Simulation summary

Calculations on W (space group Im$\bar{3}$m) with LDA yield a unit-cell parameter a of 3.132 angstrom, a ρ of 19.88 g cm⁻³ and a ⟨d$_{NN}$⟩ of 2.712 angstrom. When W (Im-3m) is measured, a = 3.16 Å (bcc, 298 K) and the density is 19.3 g/cm³ (cubic).